First-principles data

RPBE predicts that the Ni3Sn(10-10) surface (P6_3/mmc) has an O adsorption energy (RPBE) of 0.81 eV, a ΔE_OH* (RPBE) of 0.32 eV and a relative adsorption energy E_ad(O) − E_ad(OH) at the RPBE level of 0.50 eV.
RPBE predicts that the (001) surface of TaPd10Cu4 (I4/m) has an O adsorption energy (RPBE) of 1.10 eV, a ΔE_OH* (RPBE) of 0.69 eV and a relative adsorption energy E_ad(O) − E_ad(OH) at the RPBE level of 0.41 eV.
RPBE gives the TaPt8Cu3(001) surface (C2/m) (slab: large) an O adsorption energy (RPBE) of 1.75 eV, a ΔE_OH* (RPBE) of 0.84 eV and a relative adsorption energy E_ad(O) − E_ad(OH) at the RPBE level of 0.90 eV.
RPBE predicts that the PrNiAs2(001) surface (P4/nmm) has an O adsorption energy (RPBE) of 0.46 eV.
RPBE gives the (11-20) surface of Cu31Zn6Ga14 (R3m) (remark: relaxed again to a volume 8% larger than its try's) an O adsorption energy (RPBE) of 0.35 eV, a ΔE_CO* (RPBE) of -0.73 eV and a relative adsorption energy E_ad(O) − E_ad(CO) at the RPBE level of 1.08 eV.
RPBE predicts that the Cu2Ga(11-20) surface (R3m) (remark: relaxed again to a volume 9% larger than its try's) has an O adsorption energy (RPBE) of 0.23 eV, a ΔE_CO* (RPBE) of -0.86 eV and a relative adsorption energy E_ad(O) − E_ad(CO) at the RPBE level of 1.09 eV.
RPBE gives the Au4Ge3P5(100) surface (P1) (slab: large) an O adsorption energy (RPBE) of 0.16 eV, a ΔE_CH3* (RPBE) of 0.07 eV and a relative adsorption energy E_ad(O) − E_ad(CH3) at the RPBE level of 0.08 eV.
RPBE predicts that the ordered HgGe0.5Si0.5As2(110) surface (I-4) (remark: relaxed again to a volume 9% larger than its try's) has an O adsorption energy (RPBE) of -0.03 eV, a ΔE_CO* (RPBE) of -0.13 eV and a relative adsorption energy E_ad(O) − E_ad(CO) at the RPBE level of 0.10 eV.
RPBE predicts that the (001) surface of LiPd4GeSi (P4/mmm) has an O adsorption energy (RPBE) of 0.06 eV, a ΔE_CO* (RPBE) of -0.61 eV and a relative adsorption energy E_ad(O) − E_ad(CO) at the RPBE level of 0.67 eV.
RPBE gives the CsTa6Si6N15F(0001) surface (P-6) (slab: large) (remark: relaxed again to a c axis 15% longer than its try's) an O adsorption energy (RPBE) of 3.19 eV.
RPBE gives the Co3Pt(001) surface (P2/m) (slab: large) an O adsorption energy (RPBE) of 1.01 eV.
RPBE gives the PbRh4O8(0001) surface (R-3m) an O adsorption energy (RPBE) of 2.99 eV, a Cl adsorption energy (RPBE) of -0.26 eV and a ΔE_O* − ΔE_Cl* (RPBE) of 3.25 eV.
RPBE gives the (010) surface of Mn4AlB5 (Cmcm) an O adsorption energy (RPBE) of -1.00 eV.
RPBE gives the (001) surface of Pt5SnP (P4/mmm) an O adsorption energy (RPBE) of 0.29 eV, a ΔE_OH* (RPBE) of -0.37 eV and a relative adsorption energy E_ad(O) − E_ad(OH) at the RPBE level of 0.66 eV.
RPBE predicts that the Ti4V2Ga2Ge4C3(001) surface (C2/c) has an O adsorption energy (RPBE) of 0.41 eV.
RPBE gives the Ti4SiN3(10-10) surface (P6_3/mmc) an O adsorption energy (RPBE) of -1.35 eV.